Calculated properties

At the HLE17 level, a (100)-oriented surface of Au2 Bi2 Ge1 [P-1] (film thickness 7.9 Å) shows a work function of 4.81 eV.

According to PBEsol, a neutral Sr vacancy (next to 4 S and 2 Se) in Sr5SSe4 [I4/mmm] (30-atom cell) (remark: doubtful: the moment doesn't fit the electron count, so bands are partly filled on this k-mesh) has a cell spin magnetic moment of 1.307 μB and a largest local magnetic moment (spin contribution) of 0.497 μB.

According to r2SCAN, a (100)-oriented surface of ordered In0.4Al0.6N [C2] (film thickness 7.3 Å) has an electron affinity χ of 3.46 eV.

According to PBEsol, Pt5Ni3Si8 [Pm] has a DOS near EF (about ±0.4 eV) of 0.265 states/eV per atom.

At the LDA level, a neutral As vacancy (5-fold site) in HfZrGe2As2 [P4mm] (24-atom cell, from the pure elements) (remark: doubtful: it includes the strain energy of another functional's geometry) shows a formation energy E_f of 2.83 eV.

According to PET-OMAD-S (machine-learned potential), ordered Sr2Al1.5Ga1.5 [Amm2] (remark: doubtful: the cell and its end members may not have kept one structure) has a ΔE_mix vs. Cmcm Sr2Ga3 and Cmcm Sr2Al3 of -4.501 meV per atom.

At the HSE06 level, Al3 Cu2 Ti5 [P-1] shows a DOS near EF (about ±0.4 eV) of 0.626 states/eV per atom.

According to HSE06, a neutral oxygen interstitial in Al8 N1 P7 [P-4m2] (64-site supercell, all Δμ = 0 relative to the elemental phases) (remark: doubtful: it includes the strain energy of another functional's geometry) has a formation energy E_f of -1.98 eV.